compound  space group  system  functional  remark  result
HfO2  Pca21  interstitial Mo  r2SCAN  -  Bader charge on Mo for defect charge state q = 0 0.81 e
low-density amorphous InGaZnO4 (4.75 g/cm³)  -  Zn atom (bonded to 4 O; 3.93 Å from the defect) at interstitial H (charge -1; as H on metal; nearest metals Ga at 1.6 Å, In at 2.6 Å, Zn at 2.7 Å, In at 3.4 Å and Ga at 3.6 Å)  LAK on r2SCAN geometries  such values missed their lab check; a learned potential made the glass; usually not the lowest form at this charge; the sign means little, as η is near 1  ⁶⁷Zn NQCC (C_Q) -25.7 MHz